Calculated properties

rVV10 gives an ultrathin sheet of NbS2F2 [P-1, triclinic] (2-layer slab) an ionization potential (IP) of 5.57 eV.
TASK predicts that CaSr2P4 (010) [Fdd2, orthorhombic] (thickness t = 12.8 Å) has an ionization potential (IP) of 3.12 eV.
DFT (PBEsol) gives AlGaSe3 (11-20) [R3c, rhombohedral] (thickness t = 12.9 Å) (remark: doubtful: the cells may differ in a second way, such as a distortion that only some of them made, so their differences needn't come from the stated change) an ionization potential (IP) of 6.08 eV.
r2SCAN meta-GGA gives LaCsTe2 (11-20) [R-3m, rhombohedral] (thickness t = 7.0 Å) an ionization potential (IP) of 4.04 eV.
DFT (PBEsol) predicts that the (100) surface of MgAc2O4 [I4/mmm] (3.9 Å film) has an ionization potential (IP) of 4.16 eV.
HSE06 hybrid DFT predicts that calcium pyrovanadate (110) [C2/m, monoclinic] (thickness t = 5.6 Å) has an ionization potential (IP) of 7.80 eV.
SCAN+rVV10 predicts that an ultrathin sheet of Sn2HfS2Se4 has an ionization potential (IP) of 6.22 eV.
DFT (PBEsol) gives AuNaC2 (110) [P4/mmm, tetragonal] (thickness t = 13.1 Å) an ionization potential (IP) of 5.44 eV.
HSEsol gives GaYN2 (11-20) [P3m1, trigonal] (thickness t = 3.5 Å) an ionization potential (IP) of 4.25 eV.
HSE06 hybrid DFT gives WMnGa2O8 (010) [Cmmm, orthorhombic] (thickness t = 10.0 Å) an ionization potential (IP) of 8.24 eV.
DFT (PBEsol) gives NiRb2Br4Cl2 (101) [I4/mmm, tetragonal] (thickness t = 17.3 Å) an ionization potential (IP) of 5.88 eV.
r²SCAN+D3(BJ) gives SnHgCs2Te4 (100) [I-42m, tetragonal] (thickness t = 4.5 Å) an ionization potential (IP) of 5.25 eV.
HSE03 predicts that an ultrathin sheet of Hf5SSe8Te [Cm, monoclinic] (2-layer slab) has an ionization potential (IP) of 5.84 eV.
HSE06 hybrid DFT gives Cs3BAs2 (110) [C2/c, monoclinic] (thickness t = 6.7 Å) an ionization potential (IP) of 2.62 eV.
r2SCAN meta-GGA predicts that the (110) surface of RuNbO4 [I41md] (4.8 Å film) has an ionization potential (IP) of 6.77 eV.
HSE06 hybrid DFT gives scandium(III) selenide (010) [P2_1/m, monoclinic] (thickness t = 9.5 Å) an ionization potential (IP) of 6.21 eV.
DFT (PBEsol) predicts that ordered ZnSe0.6Te0.4 (11-20) [R3m, rhombohedral] (thickness t = 8.2 Å) has an ionization potential (IP) of 5.43 eV.
r2SCAN meta-GGA predicts that tribarium tungstate (010) [C2/m, monoclinic] (thickness t = 6.1 Å) has an ionization potential (IP) of 4.38 eV.
EV93 predicts that PtCaAs (110) [Pmc2_1, orthorhombic] (thickness t = 3.9 Å) has an ionization potential (IP) of 2.40 eV.
r²SCAN+SOC predicts that an ultrathin sheet of tin monoxide [Pca2_1, orthorhombic] (layer count 1) has an ionization potential (IP) of 5.61 eV. In experiments on SnO (P4/nmm), the ionisation energy is 4.65 eV (film, p-type, measured in air, photoelectron spectroscopy in air).
rVV10 predicts that an ultrathin sheet of PtSn4S8Se2 [Cm, monoclinic] (layer count 1) has an ionization potential (IP) of 6.27 eV.
r2SCAN meta-GGA predicts that an ultrathin sheet of ZrBrCl [R3m, rhombohedral] (4-layer slab) (remark: doubtful) has an ionization potential (IP) of 4.18 eV.
rVV10 predicts that an ultrathin sheet of PtTeSe4 [C2/m, monoclinic] (2-layer slab) has an ionization potential (IP) of 5.23 eV.
HSE06+D3 predicts that an ultrathin sheet of Sb6S3Se2Te4 [Cm, monoclinic] (2-layer slab) (remark: doubtful) has an ionization potential (IP) of 5.09 eV.